Computed values

ordered In0.25Ga0.75Te0.75Se0.25 (No. 156), As incorporated on the Se sublattice, 1/4 substitution; DFT-LDA (remark: doubtful); total spin moment ms of the cell 0.001 μB; largest on-site spin moment 0.000 μB
TiV8Mo3 (No. 156), Pb incorporated on the Mo sublattice (next to 3 Mo, 1 Ti and 12 V), 1/9 substitution; HSE06 hybrid DFT; N(E) within ~0.4 eV of EF 0.571 states/eV per atom
Te2As2S, Sb incorporated on the Te sublattice (site 1 of 2) in a sheet, 1/12 substitution; HSE06 hybrid DFT (remark: doubtful); calculated E_LUMO − E_HOMO 0.000 eV
NbMo2Se2Te4 (No. 156), I incorporated on the Te sublattice (site 3 of 4), 1/16 substitution; r2SCAN meta-GGA (remark: doubtful: the cells may differ in a second way, such as a distortion that only some of them made, so their differences needn't come from the stated change); N(E) within ~0.4 eV of EF 0.401 states/eV per atom